When YCrS₃ (space group Pnma, no. 62) (T/K = 600) is calculated with r2SCAN meta-GGA, the frequency below which heat is carried (50%) is 63 cm-1 and the frequency below which heat is carried (90%) is 224 cm-1.
When conduction electrons in lanthanum aluminum germanide (LaAlGe) (space group I4₁md, no. 109) is calculated with HSE06 + SOC, the Seebeck coefficient at 900 K (doping 1e+18 per cm³) is 6 μV/K, the Seebeck coefficient at 900 K (doping 1e+19 per cm³) is 5 μV/K, the Seebeck coefficient at 900 K (doping 1e+20 per cm³) is -11 μV/K and the Seebeck coefficient at 900 K (doping 1e+21 per cm³) is -85 μV/K.